Calculated properties

MACE-MPA-0 (machine-learned potential) predicts that ScFeSi [#139] has an elastic constant C44 of 49.40 GPa, a Poisson's ratio (Hill average) of 0.282, a longitudinal speed of sound in a polycrystal of 6.081 km/s, a transverse speed of sound in a polycrystal of 3.349 km/s and an elastic Debye temperature of 445.2 K.

DFT-HSE06 predicts that the SrCoRuGe₂ (100) surface [#119] (6.2 Å thick) (remark: doubtful: it includes the strain energy of another functional's geometry) has a surface energy of 1.58 J/m².

HISS gives the CaMg₂P₂O₈ (101̄1) surface [#147] (3.8 Å thick) an ionization potential of 9.08 eV.

DFT-HSE06 predicts that the La₂Fe₃ (101̄0) surface [#164] (7.0 Å thick) (remark: doubtful: it includes the strain energy of another functional's geometry) has a surface energy of 1.17 J/m².

DFT-PBEsol gives S substituting for P in BaAs2P [C2/m] (1 in 8) a substitution energy of 0.60 eV.

DFT-PBEsol predicts that CdSn₄Se₅ [#87] has an elastic constant C44 of 15.10 GPa, a Poisson's ratio (Hill average) of 0.300, a longitudinal speed of sound in a polycrystal of 3.741 km/s, a transverse speed of sound in a polycrystal of 1.999 km/s and an elastic Debye temperature of 225.5 K.

r²SCAN+rVV10 gives Au replacing Hf (Au_Hf) (13-fold site) in Hf₃Te₂ [#139] (site fraction 1/15) a lattice constant a of 3.690 Å, a lattice constant c of 18.26 Å, a mean distance from the doped site to its 13 nearest neighbours of 3.276 Å and a change in volume per atom of 0.472 %.

DFT-HSE06 gives Al replacing Si (Al_Si) in MgNiSi [#139] (site fraction 1/10) (remark: doubtful: it includes the strain energy of another functional's geometry) a substitution energy of 0.53 eV.

SevenNet-l3i5 (machine-learned potential) predicts that CsCo₃O₆ [#12] has a volume of 14.7 Å³ per atom.

EAM (force field) predicts that the Zr₂CoNi (010) surface [#11] (4.0 Å thick) has a surface energy of 2.04 J/m².

DFT-PBEsol predicts that a neutral Si self-interstitial (Siᵢ) in Zr₃Ni₄Si₄ [#71] (33-atom host supercell) has a density of states within about 0.4 eV of the Fermi level of 0.438 states/eV per atom.

SOGGA predicts that Sc₄IrBi₂ [#140] (remark: doubtful: it includes the strain energy of another functional's geometry) has an energy of formation of -0.76 eV per atom.

DFT-r2SCAN predicts that the RbCrSe₂ (112̄0) surface [#166] (3.8 Å thick) has a mean distance to the nearest neighbour of 2.692 Å, a distance between the film's outermost nuclei of 2.915 Å and a shortest distance between two atoms of 2.427 Å.

HSE06+D3 predicts that GaCl [C2/m] (remark: doubtful) has a hole mass (harmonic mean over directions) of 0.214 m_e.

DFT-r2SCAN predicts that orthorhombic MnCoSi [#62] has an energy of formation of -0.49 eV per atom.

SevenNet-0 (machine-learned potential) predicts that Ge₃C₂ [#44] has an energy of formation of 0.47 eV per atom.

DFT-HSE06 predicts that the (110) surface of Sc5PdGa4 [P4/mmm] (9.4 Å film) has a work function of 3.81 eV.

PBEsol+DMFT predicts that SrNi₂Zn₃ [#191] has a largest lasting moment of a d shell in the paramagnet of 0.038 μB, a largest instantaneous moment of a d shell of 0.882 μB and a mass enhancement of the quasiparticles of 1.142.

DD-RSH-CAM gives K₂MnCl₄Br₂ [#139] (remark: doubtful) a computed widest gap near the Fermi level of 2.965 eV.

DFT-r2SCAN gives the (100) surface of SrIr2In2 [I4/mmm] (6.7 Å film) a density of states within about 0.2 eV of the Fermi level of 0.414 states/eV per atom.

DFT-r2SCAN gives YTe₂ [#129] a lattice constant a of 4.450 Å, a lattice constant c of 8.890 Å, a density of 6.491 g/cm³, a mean distance to the nearest neighbour of 3.166 Å and a shortest distance between two atoms of 3.147 Å. As measured, it has a = 4.291, c = 8.912 Å (Cu2Sb type).

DFT-HSE06 predicts that Al replacing Nb (Al_Nb) in A15 niobium-germanium (site fraction 1/24) has a substitution energy of -0.37 eV.

DFT-HSE06 predicts that Au replacing Sn (Au_Sn) in SnZnCrSe₄ [#74] (site fraction 1/4) has a density of states within about 0.4 eV of the Fermi level of 0.174 states/eV per atom, a spin polarisation near the Fermi level of 36.34 %, a net spin moment of the cell of 10.99 μB and a largest spin moment on one atom of 3.114 μB.

DFT-HSE06 gives the Sc₂ZrAl₆ (101̄0) surface [#191] (13.3 Å thick) a computed band gap of 0.00 eV.